Simulation summary

With r2SCAN, we obtain for Mg substituting for Pt in PtCu3 in Pm-3m (1 in 8) an energy of substitution of 0.22 eV.

Calculations on a sheet of Sb2STe2 in Pm (1 layer) with HSE06+D3 (remark: doubtful) yield a valence band maximum below the vacuum level of 5.66 eV.

Calculations on Ge₂VF₈ in C2/m with HSE06+D3(BJ) yield a calculated HOMO-LUMO energy gap ΔEHL of 2.704 eV and a maximum local spin moment of 0.847 Bohr magnetons.

With rMS-RPBEl, we obtain for an In dopant on a Ti site (In(Ti)) (6-fold site) in Ti₂Ni in Fd3̄m (1/16 substitution) a mean density of states in a window of roughly ±0.4 eV centred on EF of 1.217 states/eV per atom.

With r2SCAN, we obtain for the (010) AuGaSe₂ surface in Pna2₁ (film 8.5 angstroms in thickness) a surface energy per unit area of 0.16 J m-2.

Calculations on Rb₂NaIrBr₆ in P3̄m1 with HSE06 yield an average volume per atom of 35.0 Å³/atom.

With PET-OMat-S (machine-learned potential), we obtain for neutral antisite Y on the Zn sublattice (Y(Zn)) in YSc₂Zn in P4/mmm (relative to the pure elements, supercell of 32 atoms) a formation enthalpy of 1.70 eV.

With HSE06, we obtain for the (110) surface of HfZrCoNi in Amm2 (7.6 Å film) a mean density of states in a window of roughly ±0.2 eV centred on EF of 0.582 states/eV per atom.

Calculations on the (010) wolframite-type gallium tantalate surface in P2/c (film 5.6 angstroms in thickness) with r²SCAN+rVV10 (remark: doubtful: the cells may differ in a second way, such as a distortion that only some of them made, so their differences needn't come from the stated change) yield a surface energy per unit area of 0.99 J m-2.

With r²SCAN-L, we obtain for an Au dopant on a Ru site (Au(Ru)) in Ru₂IrCuAl₂ in P4/mmm (1/8 substitution) a mean density of states in a window of roughly ±0.4 eV centred on EF of 0.813 states/eV per atom.

With PBEsol, we obtain for KNa₂YCl₆ in R3̄ (remark: doubtful) a harmonic mean of the directional hole effective masses of 6.600 m0.

With r2SCAN, we obtain for a film, in (100) orientation, of W₃Al₈ (t_film ≈ 13 Å, surface ∥ parent {320}_tet, Cu replacing the outermost Al) a work function φ of 4.35 eV.

Calculations on neutral C in an interstitial position (Cᵢ) in Cu₂Zn₃ in Fdd2 (periodic cell with 30 atoms) with HSE06 yield a mean density of states in a window of roughly ±0.4 eV centred on EF of 0.173 states/eV per atom.

With MACE-MPA-0 (machine-learned potential), we obtain for Rb₅AgO₂S in P4/mmm a formation energy of -1.00 eV/atom.

With PBEsol, we obtain for the (101̄0) RbAgF₂ surface in R3̄m (film 5.9 angstroms in thickness) a valence band maximum below the vacuum level of 4.99 eV.

With r²SCAN+rVV10, we obtain for a Ni dopant on a Mg site (Ni(Mg)) in magnesium cyanamide in R3̄m (1/16 substitution) an energy of substitution of 3.33 eV.

Calculations on Ba2Zn2AsSbF2 in P4mm with r2SCAN yield a lattice parameter along the a axis of 4.336 Å and a lattice parameter c of 9.709 Å.

With HISS, we obtain for GaAl₄N₂P₃ in I4̄m2 a calculated smallest direct gap of 1.007 eV.

Calculations on Ru₃Co₅ in Pmm2 with BEEF-vdW (remark: doubtful: it includes the strain energy of another functional's geometry) yield a formation energy of 0.11 eV/atom.

Calculations on the (101) Co₂Pt₃Cu surface in P4/mmm (film 10.4 angstroms in thickness) with r2SCAN yield a magnetic moment per atom of 0.86 μB/atom.

Calculations on TiV3Pd8 in C2/m with HISS yield a mean density of states in a window of roughly ±0.4 eV centred on EF of 0.556 states/eV per atom.

With HSE06, we obtain for the (11-20) surface of RbGdO2 in R-3m (5.3 Å film) a valence band maximum below the vacuum level of 3.64 eV.

With HSE06, we obtain for a Cd dopant on a Ti site (Cd(Ti)) in TiPd₂ in I4/mmm (Cd doping level: 11.1%) a mean density of states in a window of roughly ±0.4 eV centred on EF of 0.453 states/eV per atom.

With vdW-DF2, we obtain for TiVO4 in Pnc2 a mean density of states in a window of roughly ±0.4 eV centred on EF of 0.419 states/eV per atom, a spin polarisation in the vicinity of the Fermi level of 91.93 % and a maximum local spin moment of 0.943 Bohr magnetons.

Calculations on IrCoRhAl₄ in Amm2 with LDA yield a mean density of states in a window of roughly ±0.4 eV centred on EF of 0.413 states/eV per atom and a mixing energy relative to IrRh₂Al₄ and IrCo₂Al₄ in the Cmmm structure of 6.094 meV atom⁻¹.

With WC, we obtain for the (110) Mg₂Rh surface in I4/mmm (film 8.9 angstroms in thickness) (remark: doubtful: it includes the strain energy of another functional's geometry) a surface energy per unit area of 1.45 J m-2.

With HSE06, we obtain for the (101̄1) BaGa₃ surface in P6₃/mmc (film 3.6 angstroms in thickness) (remark: doubtful: it includes the strain energy of another functional's geometry) a surface energy per unit area of 0.52 J m-2.

Calculations on neutral H in an interstitial position (Hᵢ) in TiPd₄Au₃ in I4/mmm (relative to the pure elements, supercell of 32 atoms) with PBEsol yield a formation enthalpy of 0.17 eV.

Calculations on lanthanum diiodide in Cm with r²SCAN+rVV10 yield a mean density of states in a window of roughly ±0.4 eV centred on EF of 0.836 states/eV per atom.

Calculations on Ta₃Nb₃Co₇ in R3m with PBEsol yield a mean density of states in a window of roughly ±0.4 eV centred on EF of 1.226 states/eV per atom.

With PET-OMAD-S (machine-learned potential), we obtain for MoRuAl4 in Cmmm a bulk modulus K of 149 GPa.

Calculations on a neutral La monovacancy (V(La)) in La₂AgSi₃ in P6̄m2 (relative to the pure elements, supercell of 24 atoms) with MACE-MPA-0 (machine-learned potential) yield a formation enthalpy of 4.04 eV.